When the MgSiO₃ ilmenite(0001) surface (13.7 Å film) is calculated with TPSS, the ionization energy is 5.10 eV.

We ran PBE on a 2D form of ZrHf₂S₂Se₄ and found that its ionization energy is 5.71 eV.

We ran PBE on a sheet of InGaSSe (R3m) (1 layer) (remark: doubtful) and found that its ionization energy is 6.40 eV.

When the (111) surface of cubic SrF2 (Fm-3m) (10.2 Å film) is calculated with PW91, the ionization energy is 7.73 eV. In the lab, SrF2 (Fm-3m) shows an ionisation energy of 10.96 eV (printed as work function, Fermi energy plus half the gap).

When the 3C-SiC(110) surface (10.8 Å film, hydrogen-capped) is calculated with HSE06@PBE, the ionization energy is 5.67 eV.

When the (010) surface of CsGeBr2Cl (Cm) (16.0 Å film) is calculated with PBE+D3(BJ), the ionization energy is 5.58 eV.

We ran PBE+D3(BJ) on a 2D form of rhombohedral ordered AlSe₀.₅S₀.₅ (R3m) (2 layers) (remark: doubtful) and found that its ionization energy is 5.73 eV.

When the orthorhombic GeTe(001) surface (Pnma) (4.3 Å film) is calculated with LDA (remark: doubtful: the k-points may have missed a band edge, or a crossing of bands), the ionization energy is 4.80 eV.

We ran PBE on the trigonal ordered GaAs₀.₅Sb₀.₅(11-20) surface (P3m1) (8.4 Å film) and found that its ionization energy is 4.92 eV.

When the (001) surface of SrZrO3 (Pnma) (5.8 Å film) is calculated with PBE, the ionization energy is 4.95 eV.

We ran PBE0@PBE on a 2D form of monoclinic BiSb₃Se₂Te₄ (Cm) (1 layer) and found that its ionization energy is 5.47 eV.

When the wurtzite BeTe(11-20) surface (8.0 Å film) is calculated with HSE06, the ionization energy is 6.08 eV.